[GGA-PBEsol] W3NbMo2Pt2 [I212121]: average volume per atom = 15.5 Å^3/atom